DFT results

With HSE06, we obtain for Rh on Al's site in In3AlAs4 (P-43m) (an ordered alloy, with the pure elements as reservoirs) (remark: a hybrid suits this metal reservoir poorly; not checked against measurements) a formation energy ΔE_f with the Fermi level at the center of the bandgap of 2.10 eV, a most stable charge state with the Fermi level at midgap of 0.00 e, a formation energy (charge +2, Fermi level at VBM) of 1.54 eV, a formation energy (charge +1, Fermi level at VBM) of 1.66 eV, a formation energy (charge 0, Fermi level at VBM) of 2.10 eV and a formation energy (charge -1, Fermi level at VBM) of 2.81 eV.

Calculations on an adlayer of dmap on Al/Cu-terminated η2-CuAl(001) (axes b < c < a) (1.48 nm² cell, dmap: 1-dimethylamino-2-propoxide) with optB88-vdW//rev-vdW-DF2 (remark: not checked against measurements; lies above a mixture of thinner and denser layers in rev-vdW-DF2) yield a mean energy of formation per adspecies at a surface density of 3.4 nm⁻², relative to CH4, H2O, NH3 and H2 gases of 2.58 eV.

Calculations on cleavage through a sheet of interstitial O in the (111) plane of CoSi2 (Fm-3m) (CaF2-type structure, O areal density 2.05 nm⁻² or 1 per 4 in-plane primitive cells, neutral supercell, cut between layers spaced 1.53 Å, Si outermost on both faces) with PBEsol on rescaled r2SCAN geometries (remark: not checked against measurements) yield a rigid ΔW_sep per O atom (doped minus pure crystal) of 0.06 eV, a maximum traction under rigid separation (estimated at the r2SCAN peak-traction opening) of 29.3 GPa and a relative change in maximum cleavage stress with respect to the pristine crystal, estimated at the separation where the r²SCAN traction peaks of 0.6 %.

With r2SCAN, we obtain for Os diffusion by exchange with a vacancy in Ti5Si3 (P63/mcm) (substitutional on the Ti site, paired with V_Ti) a transition-state osmium magnetic moment of 0.11 Bohr magnetons, a relaxation volume at the saddle point of -6.0 Å³, a minimum Os-Si distance at the transition state of 2.37 Å and a minimum Os-Ti distance at the transition state of 2.83 Å.

Calculations on Ti incorporated on the Al sublattice in Al2SbAs (P-4m2) (atomically ordered alloy) with DD-RSH-CAM (remark: this method missed its lab check on levels) yield a ZPL energy for hole capture by the -1 charge state of 1.09 eV, a Franck–Condon relaxation energy on hole trapping by the -1 charge state of 0.14 eV, an average vibrational quantum for hole capture by a center of charge -1 of 31 meV, a lower limit of the Huang-Rhys parameter for hole capture at q = -1 of 4.6, a classical hole capture barrier from the configuration coordinate diagram (initial charge -1) of 1.57 eV and a luminescence peak if a centre of charge -1 captures a hole radiatively of 0.94 eV.

Calculations on an O vacancy with added 2 H (charge +4; 0.7 Å into the amorphous SiO2 from the interface; nearest its centre are O at 1.1 Å, Si at 1.5 Å and O at 1.6 Å) in a stack of interface model of orthorhombic Hf0.5Zr0.5O2(100) on a-SiO2 with PBEsol on HSE06 geometries (remark: atoms' shifts narrowly missed their lab check; one small model of the interface; the alloy is an ordered stand-in; the passivant doesn't stay bonded at the defect) yield a defect-induced O 1s core-level binding-energy shift without final-state effects, for an individual atom 1.1 Å from the defect centre of 1.72 eV, a defect-induced Si 2p core-level binding-energy shift without final-state effects, for an individual atom 1.5 Å from the defect centre of 1.92 eV, a defect-induced O 1s core-level binding-energy shift without final-state effects, for an individual atom 1.6 Å from the defect centre of 2.38 eV, a defect-induced Si 2p core-level binding-energy shift without final-state effects, for an individual atom 2.1 Å from the defect centre of 1.42 eV, a defect-induced Zr 3d core-level binding-energy shift without final-state effects, for an individual atom 2.2 Å from the defect centre of 1.81 eV and a defect-induced O 1s core-level binding-energy shift without final-state effects, for an individual atom 2.5 Å from the defect centre of 2.35 eV.

With DD-PBE0 on HSE06 geometries, we obtain for an interstitial H atom adjacent to La incorporated on the Hf sublattice in HfO2 (Pca21) (charge -1, spin 1/2, about C1 symmetry, nucleus: O with 2 Hf at 2.00 to 2.03 Å and 1 La at 2.40 Å, 2.47 Å from the atom with the most spin) (remark: this charge is never the stable one; the electron may be partly the host's own) a Fermi contact hyperfine coupling a_iso of ¹⁷O of -8.55 MHz, an axial component of the ¹⁷O hyperfine tensor, (A∥ − A_iso)/2 of -5.98 MHz, a nuclear quadrupole coupling constant of ¹⁷O of 0.97 MHz and a N↑ − N↓ in the atom's Voronoi cell of 0.036 electrons.

Calculations on zinc blende GaN with Mg on 4.17% of the cation sites and Sn on 4.17% of the cation sites (stress-free, one quasi-random Ga44Mg2Sn2N48 cell) with r2SCAN+rVV10 yield an effective CN of N of 4.0 and a mean bond length around N of 1.953 Å.

Calculations on one impact of a neutral 50 eV Ar atom on unsupported monolayer graphene (θ = 0°, trajectory passing 0.76 Å from one outermost C and 0.86 Å from a second outermost C, substrate at 0 K) with r2SCAN+rVV10 on r2SCAN geometries (remark: not checked against measurements; one trajectory, not a mean) yield a ΔE from the pre-impact slab and free projectile to the relaxed slab and everything that left it, at rest of 10.64 eV.

With r2SCAN, we obtain for an O atom (bonded to 3 In; 3.17 Å from the defect) at interstitial H (charge -1; as a hydroxyl; nearest metals In at 2.6 Å, In at 2.7 Å, In at 2.7 Å, In at 2.9 Å and In at 2.9 Å) in amorphous In2O3 (remark: such values missed their lab check; a learned potential made the glass; metals trap two of the electrons, and in HSE06 such forms are almost never as stable as charge +1; includes a lasting rearrangement of the glass) a nuclear quadrupole coupling constant C_Q of ¹⁷O of 4.23 MHz and a η_Q of 0.85.

With r2SCAN ΔSCF on HSE06 geometries, we obtain for an O atom (bonded to 3 Al at 1.75 to 1.82 Å; 3.4 Å from the defect's centre; 2.1 Å into the amorphous Al2O3 from the interface) at interstitial H (charge +1; 0.3 Å into the amorphous Al2O3 from the interface) in a stack of Al2O3 on the As-terminated In0.5Ga0.5As(001) surface (remark: atoms' shifts narrowly missed their lab check; one small model of the interface; the alloy is an ordered stand-in; includes a wider rearrangement of the stack) an oxygen 1s binding energy minus its average over the interior of the amorphous Al2O3 lacking the defect of 0.31 eV.

Calculations on Pd incorporated on the In sublattice in Al7InN8 (Cm) (atomically ordered alloy) with r2SCAN with HSE06 band edges (remark: less sure for a partly filled d or f shell; a charge may not be stable; an unsure finite-size correction; the host's gap may be too narrow) yield a (-2/-3) defect level above the top of the valence band of 4.32 eV and a (-2/-3) defect level below the bottom of the conduction band of 0.21 eV.

Calculations on HN(CH3)2 adsorbed on Al/Ru-terminated RuAl(110) with rev-vdW-DF2 (remark: this method missed its lab check) yield a ΔE_ads (negative for stable adsorption) of -1.28 eV and a formation energy relative to CH4(g), NH3(g) and H2(g) of 0.62 eV.

With ωB97M-V/SMD//B3LYP-D4, we obtain for the aqueous cleavage of the Si-C bond of Si(OH)3-CH2Si(OH)3 (a cluster model of SiC or SiCO) by acid hydrolysis with H3O⁺ (3 further explicit waters, etchant at 1 mol/L, dissociative path) (remark: this method missed its lab check; probably too high, as the hydronium must stay beside the bond) a gas-phase electronic energy term in the Gibbs free energy barrier ΔG‡ at 25 °C of 93.4 kJ mol⁻¹, a contribution of implicit solvation to the free energy of activation at 25 °C of 4.7 kJ mol⁻¹, a vibrational zero-point term in the activation Gibbs energy at T = 25 °C of 4.4 kJ mol⁻¹, a thermal enthalpy term in the activation free energy at 25 °C of -5.1 kJ mol⁻¹ and an entropic contribution (−TΔS‡) to the Gibbs free energy of activation at 25 °C of 66.8 kJ mol⁻¹.

With r2SCAN+rVV10//rev-vdW-DF2, we obtain for the reaction Ru(Me-amd)2(CO)2(g) + 6 AlH3(N(CH3)3)(g) → RuAl6(s) + 6 N(CH3)3(g) + 4 HCN(g) + 2 CO(g) + 8 H2(g) + 4 CH4(g) (Me-amd: N,N'-dimethylacetamidinate) (remark: this method missed its lab check, putting depositions too far uphill) a ZPE-uncorrected reaction energy (electronic energies only) of 3.38 eV, a Δ_rG at 200 °C, p_i = 1 bar for every gas of -8.26 eV, a Δ_rG at 300 °C, p_i = 1 bar for every gas of -10.48 eV and a Δ_rG at 400 °C, p_i = 1 bar for every gas of -12.70 eV.

Calculations on a Si atom (bonded to 3 Si at 2.30 to 2.42 Å; 2.5 Å from the defect's centre; 2.3 Å into the Si from the interface) at a Si vacancy with added 2 H (charge -1; spin moment 1 μB; 3.4 Å into the Si from the interface) in a stack of Si(001)–SiO2 interface model 3 with r2SCAN ΔSCF on HSE06 geometries (remark: atoms' shifts narrowly missed their lab check; one small model of the interface; the mean of any spin-split line; the frozen core made Si's shifts 12% too large in test molecules) yield a Si 2p core-level binding-energy shift ΔE_B from the average peak position inside the pristine silicon of -1.15 eV.

With r2SCAN on HSE06 geometries, we obtain for W incorporated on the Hf sublattice adjacent to N incorporated on the O sublattice in ZrHfO4 (Pc) (polar orthorhombic phase, Hf and Zr in alternate (001) planes, charge -1, spin 1, on the O site with 2 Hf and 2 Zr at a mean 2.19 Å, about C1 symmetry, nucleus: Zr with 6 O at 2.07 to 2.27 Å and 1 N at 2.09 Å, 3.4 Å from the atom with the most spin) a N↑ − N↓ in the atom's Voronoi cell of 0.015 electrons.

Calculations on the protonolysis reaction In(CH3)Cl2(g) + HCl(g) → InCl3(g) + CH4(g) with ωB97X-D3(BJ) yield an entropy of reaction at 298 K and 1 bar of -22.8 J/(mol K) and a zero-point energy correction to the reaction enthalpy of 8.7 kJ mol⁻¹.

With r2SCAN, we obtain for Pt (Fm-3m) (fully relaxed (110)[1-10] shear deformation) (remark: a lower, probably false magnetic state was set aside; past the first instability in r2SCAN) a minimum acoustic wave modulus ρv_min² (7% shear strain) of -20.2 GPa, a minimum acoustic wave modulus ρv_min² (14% shear strain) of -63.4 GPa and a minimum acoustic wave modulus ρv_min² (19.2% shear strain) of -49.4 GPa.

With PBEsol, we obtain for the band of the rock of NH2 bonded to Mo and N (mixed with the twist of NH2 bonded to Mo and N; bend of NH bonded to two Mo and N; one mode per cell) at the reacting site after the step N2H4 → NHNH2* + H* (N2H4 dissociates at a bond to H) on bare Mo(110) (1.1 nm² cell) (remark: not checked against measurements; the product may have lower forms) an IR intensity per cell from the dynamic dipole normal to the surface of 0.0 km/mol.

Calculations on an interstitial Cr atom adjacent to Au at a substitutional site in Si (charge -1, spin 2, about Cs symmetry, nucleus: Au with 4 Si at 2.32 to 2.48 Å and 1 Cr at 2.59 Å, part of the defect, 2.59 Å from the atom with the most spin) with DD-PBE0 on HSE06 geometries (remark: transition-metal guests' couplings missed their lab check; sensitive to the k-mesh; rough, as it's sensitive to the k-mesh) yield an A_iso(¹⁹⁷Au) of 10.8 MHz and a ¹⁹⁷Au hyperfine anisotropy parameter (A_∥ − a_iso)/2 of -2.13 MHz.

Calculations on a Si atom (bonded to H and 3 Cl, and to N of the surface) of intact adsorbed SiHCl3 on clean AlN(10-10) slab (adsorbed at a surface density of 1.08 × 10¹⁴ per cm²) with HSE06 ΔSCF on r2SCAN+rVV10 geometries (remark: not checked against measurements; partly dissociated, with a bond stretched by over 18%; at best metastable, as a reacted form is lower) yield a ΔBE(Si 2p3/2) vs. Si bonded to H and 3 Cl in SiHCl3(g) of -1.54 eV.

Calculations on a B atom (in BCl2; bonded to 2 Cl, and to N of the surface) of reacted BCl3 (split into BCl2 (on N) and Cl (on Si)) on clean (10-10) surface of β-Si3N4 (adsorbed at a surface density of 0.76 × 10¹⁴ per cm²) with r2SCAN ΔSCF on r2SCAN+rVV10 geometries (remark: not checked against measurements; other products may be lower; less sure, as electrons probably drifted into a level that the hole pulls down) yield a B 1s XPS peak shift in binding energy, referenced to B with 3 bonded Cl neighbours in BCl3 vapour of -2.27 eV and a core-hole screening part of the B 1s CLS relative to B coordinated to 3 Cl in an isolated BCl3 molecule of -1.71 eV.

With r2SCAN+rVV10, we obtain for adsorbed C2H4 on bare Ni(111) (intact molecule, surface coverage 1.20 nm^-2) a shortest adsorbate–surface C–Ni distance of 1.96 Å, a largest Δd(C-C) on adsorption of 0.116 Å and a largest change in C-H bond length on adsorption of 0.033 Å.